DFT results

According to r²SCAN+U, Mg4VO5 [R-3m] has a volume of 9.5 Å³/atom.
At the r²SCAN+U level, Ba2Gd2Cu2Ti2O11 [Pmc21] shows a volume of 12.6 Å³/atom.
At the r²SCAN level, MnCu$_{3}$ [No. 123] shows a volume of 12.2 Å³/atom.
According to r²SCAN+rVV10, AgAuHg [No. 40] has a volume of 18.3 Å³/atom.
At the HSE level, LaAlSiO [No. 129] shows a volume of 19.3 Å³/atom.
According to r²SCAN, Hf6TaN8 [Fm-3m] has a volume of 12.0 Å³/atom.
According to HSE, ZnSiSbAs [No. 9] has a volume of 24.5 Å³/atom.
At the HSE level, Mg$_{2}$ZnS$_{3}$ [No. 119] shows a volume of 21.8 Å³/atom.